| Formula | Space group | Theory | Result |
|---|---|---|---|
| tetragonal HfSnO₄ | I4₁md | r2SCAN | mean net atomic charge of Hf from Bader analysis 2.77 e; mean net atomic charge of Sn from Bader analysis 2.62 e; mean net atomic charge of O from Bader analysis -1.35 e |
| tetragonal Li₂U₃V₂O₁₅ | I4₁/amd | r2SCAN | mean net atomic charge of Li from Bader analysis 0.92 e; mean net atomic charge of U from Bader analysis 3.09 e; mean net atomic charge of V from Bader analysis 2.28 e; mean net atomic charge of O from Bader analysis -1.04 e |
| alpha-Sr2VO4 | I4/mmm | r²SCAN+U | mean net atomic charge of Sr from Bader analysis 1.59 e; mean net atomic charge of V from Bader analysis 2.19 e; mean net atomic charge of O from Bader analysis -1.34 e |
| trigonal FeSnSbO₆ | P3̄1c | r²SCAN+U | mean net atomic charge of Fe from Bader analysis 2.02 e; mean net atomic charge of Sn from Bader analysis 2.56 e; mean net atomic charge of Sb from Bader analysis 3.04 e; mean net atomic charge of O from Bader analysis -1.27 e |
| Zr2ON2 | P1 | r2SCAN | mean net atomic charge of Zr from Bader analysis 2.44 e; mean net atomic charge of O from Bader analysis -1.38 e; mean net atomic charge of N from Bader analysis -1.75 e |
| orthorhombic BaRuZn₃ | Imma | r2SCAN | mean net atomic charge of Ba from Bader analysis 1.29 e; mean net atomic charge of Ru from Bader analysis -0.94 e; mean net atomic charge of Zn from Bader analysis -0.12 e |
| La2Pt2O5 | P42/m | r2SCAN | mean net atomic charge of La from Bader analysis 2.12 e; mean net atomic charge of Pt from Bader analysis 0.75 e; mean net atomic charge of O from Bader analysis -1.15 e |
| orthorhombic Y₂PdPtIn₄ | Amm2 | r2SCAN | mean net atomic charge of Y from Bader analysis 1.68 e; mean net atomic charge of Pd from Bader analysis -1.28 e; mean net atomic charge of Pt from Bader analysis -1.71 e; mean net atomic charge of In from Bader analysis -0.09 e |
| monoclinic ZnGa₂Se₂S₂ | C2 | r2SCAN | mean net atomic charge of Zn from Bader analysis 0.89 e; mean net atomic charge of Ga from Bader analysis 1.20 e; mean net atomic charge of Se from Bader analysis -0.74 e; mean net atomic charge of S from Bader analysis -0.91 e |
| rhombohedral Rb₃Tl₃PtO₈ | R3̄m | r2SCAN | mean net atomic charge of Rb from Bader analysis 0.85 e; mean net atomic charge of Tl from Bader analysis 1.48 e; mean net atomic charge of Pt from Bader analysis 1.60 e; mean net atomic charge of O from Bader analysis -1.07 e |
| tetragonal CaCoAs₂ | P4/nmm | r2SCAN | mean net atomic charge of Ca from Bader analysis 1.40 e; mean net atomic charge of Co from Bader analysis 0.06 e; mean net atomic charge of As from Bader analysis -0.73 e |
| orthorhombic Ta₃WB₄ | Amm2 | r2SCAN | mean net atomic charge of Ta from Bader analysis 1.22 e; mean net atomic charge of W from Bader analysis 0.54 e; mean net atomic charge of B from Bader analysis -1.05 e |